formula	symmetry	method	result
orthorhombic Al2Ga2PN3	Fmm2, orthorhombic	optB88-vdW	hole effective mass (harmonic mean over directions) 0.680 m_e
rhombohedral GeBi2Te4	R3m, rhombohedral	rev-vdW-DF2	hole effective mass (harmonic mean over directions) 0.315 m_e
monoclinic ordered Ga0.25Al0.75As0.75Sb0.25	Cm, monoclinic	LDA	hole effective mass (harmonic mean over directions) 0.179 m_e; Hill-averaged shear modulus GH 38.51 GPa; aggregate Young's modulus Y (VRH) 97.55 GPa
Al4As3P	P-43m	PBE	hole effective mass (harmonic mean over directions) 0.262 m_e